First-principles data

[PBEsol on r2SCAN+rVV10 geometries] slab model of the tetragonal Hf₀.₅Zr₀.₅O₂ (101) surface (P42/nmc, free-standing, 6 cation layers), indexed on a 3.6 × 3.6 × 5.2 Å cell, Hf and Zr in alternate planes, with 2 H2O taken up on each face, doped with 1 Ti for Hf per 45 Å² cell, dopants in the outermost cation layer at the face with the higher vacuum level before doping (remark: not checked against measurements; sensitive to the arrangement of H): change on doping in the vacuum-level step (face with the higher vacuum level before doping minus face with the lower vacuum level before doping) = -0.09 eV